DFT results

HSE06 gives a defect pair of O at the C position and a Si antisite on the C site (O_{C}–Si_{C}) in 4H-silicon carbide (4H polytype, charge +1, spin 1/2, on the hexagonal site of C and the quasi-cubic site of C, about Cs symmetry, nucleus: C with 4 Si at 1.87 to 1.88 Å, 1.87 Å from the atom with the most spin) (remark: this charge is never the stable one) an isotropic ¹³C hyperfine coupling constant of 9.58 MHz, a dipolar ¹³C hyperfine coupling constant T (A∥ = a_iso + 2T) of 3.66 MHz, an atomic spin population (Voronoi partitioning) of 0.042 electrons, a s-projected spin magnetization within the atom's PAW sphere of 0.002 electrons and a site-projected net spin of p character (PAW sphere) of 0.011 electrons.
DD-PBE0 on HSE06 geometries predicts that a defect pair of a substitutional Si dopant and a C vacancy (Si_{C}–V_{C}) in C (carbon) in #227 (charge +1, spin 1/2, about C2h symmetry, nucleus: C with 4 C at 1.53 to 1.54 Å, 2.46 Å from the atom with the most spin, mean of 4 alike) has an isotropic ¹³C hyperfine coupling constant of 6.74 MHz, a dipolar ¹³C hyperfine coupling constant T (A∥ = a_iso + 2T) of 2.76 MHz and an atomic spin population (Voronoi partitioning) of 0.017 electrons.